r2SCAN+rVV10 shifted to the HSE06 gap predicts that C₁₁H₁₃N₅O₄ (P2₁) has a zero-frequency electronic refractive index of 1.71, a high-frequency relative permittivity of 2.94, an optical constant n at 589 nm of 1.75, a birefringence Δn at long wavelengths of 0.192, a birefringence at 589 nm of 0.222 and an Abbe number of 28. r2SCAN+rVV10 gives Na2CeCuCl8 (P-1) a mh* (18° from b*) of 8.4 m_0, an effective mass of holes along c* of 20 m_0 and an effective mass of holes at 17° to the a-axis of 29 m_0. r2SCAN+rVV10 shifted to the HSE06 gap gives K₂BiAlTe₄ (I4̄2m) a n(E ⊥ c) at 589 nm of 3.24 and a refractive index along the c axis at 589 nm of 3.81. r2SCAN gives K₂NaRhF₆ (Fm3̄m) a conduction-band effective mass of 2.50 m_0. r2SCAN predicts that ScPtGaSi (Cmc2₁) has a density of electronic states at εF of 0.26 per eV per atom. r2SCAN+rVV10 gives Ca₂SnBi₅ (Cmmm) a minimum tin–bismuth bond distance d_min of 3.40 Å, a minimum calcium–bismuth bond distance d_min of 3.44 Å and a dNN(Bi–Bi) of 3.46 Å. r2SCAN predicts that LaScIn₂ (P4/mmm) has a 400–700 nm absorption cross section per volume of a sphere in water in the small-particle limit of 18 μm²/μm³ and a 700–1350 nm absorption cross section per volume of a sphere in water in the small-particle limit of 4.6 μm²/μm³. r2SCAN+rVV10 gives K₂Pu₂ZrSe₆ (C2/m) a Vzz(K) of -1.26 ×10²¹ V/m², an EFG asymmetry (K) of 0.14, a magnitude of the K quadrupole coupling constant of 1.84 MHz, a K NQR frequency ν_NQR (highest line) of 0.925 MHz, a Vzz(Zr) of 0.95 ×10²¹ V/m² and an EFG asymmetry (Zr) of 0.83.